DFT results

In4B2P3As3 [P3m1, no. 156] / DFT (PBEsol) / calculated Eg: 0.00 eV
PtAs2O2 [R-3m, no. 166] / DFT (LDA) (remark: doubtful) / density of states N(E) averaged over approximately EF ± 0.2 eV: 0.338 states/eV per atom
ZnAg2SiS4 [I-4, no. 82] / hybrid DFT (HSE06) / calculated Eg: 2.81 eV; vs lab value: ZnAg2SiS4 (Pc): optical gap = 3.28 eV
C4H10F4GeS2 [P2_1/c, no. 14], at 4.5 GPa / GW (G0W0@r2SCAN) / calculated Eg: 7.53 eV
magnesium lead zinc selenide (Mg2PbZnSe4) [Pm, no. 6] / PET-OMAD-S (machine-learned potential) / volume: 26.6 Å^3/atom
Al8Sn intermetallic [I4/mmm, no. 139] / DFT (r2SCAN) / volume: 17.2 Å^3/atom
AlB3Sb4 [R3m, no. 160] / DFT (r2SCAN) / theoretical density: 5.464 g/cc / ⟨dNN⟩: 2.323 angstrom / unit-cell edge length a: 3.853 angstrom / unit cell dimension c: 38.74 angstrom / mean distance between the Sb site and its first-shell neighbors: 2.327 angstrom
CTi2 [P-3m1, no. 164] / hybrid DFT (HSE06) / density of states N(E) averaged over approximately EF ± 0.2 eV: 0.429 states/eV per atom / average Fermi velocity: 3.922 10⁵ m/s / polycrystalline shear modulus in the Voigt-Reuss-Hill approximation: 75.22 GPa / polycrystalline Young's modulus (Hill): 194.1 GPa / elastic stiffness constant C11: 391.8 GPa / elastic stiffness constant C12: 72.58 GPa
gahnite (zinc aluminate) / DD-r2SCANH / calculated Eg: 7.52 eV
HgScAu intermetallic [P6_3/mmc, no. 194] / MACE-MPA-0 (machine-learned potential) / volume: 20.5 Å^3/atom
tin disulfide, nanosheet, +2.4% biaxial strain in its plane / GLLB-SC / harmonic mean of the directional hole effective masses: 0.561 m₀
MgMnCoPt intermetallic [P-43m, no. 215] / DFT (PBEsol) / formation energy: -0.19 eV/atom
Cd3MgSSe3 [P3m1] / WC / harmonic mean of the directional hole effective masses: 0.262 m₀
chalcopyrite silver gallium sulfide [I-42d, no. 122] / r2SCAN0 / onset of the high-absorption region (α ≥ 10/μm): 4.329 eV / optical reflectivity at a wavelength of 589 nm: 16.49 % / index of refraction at 589 nm: 2.368 / optical extinction coefficient at a wavelength of 589 nm: 0.000 / index of refraction at 193 nm: 2.901 / optical extinction coefficient at a wavelength of 193 nm: 1.069; vs lab value: refractive index = 2.4 (chalcopyrite)
Zn8S5Se2Te [P3m1] / DFT (LDA) (remark: doubtful: it includes the strain energy of another functional's geometry) / formation energy: -0.68 eV/atom
thiogallate-type cadmium aluminum selenide, +1.6% biaxial strain in the (001) plane / DFT (LDA) / E_strained − E_unstrained: 1.728 meV atom⁻¹ / mean in-plane stress σ∥ (positive = tensile): 0.691 GPa